Computed values

When a parallel bilayer of MoSi2N4 with its upper layer shifted 1/6 of the cell's long diagonal from AbBcBbA AbBcBbA stacking (under a vertical pressure of 2 GPa, sites lettered from the bottom, anions in capitals, AbBcBbA BcCaCcB is at 1/3) is calculated with r2SCAN+rVV10 (remark: not checked against measurements), the energy (enthalpy) relative to AbBcBbA BcCaCcB stacking is 59.20 meV per unit cell, the interlayer separation measured between the facing planes of atoms is 3.058 Å and the electrostatic potential step Δφ across the slab (vacuum above minus below) is 43.6 mV.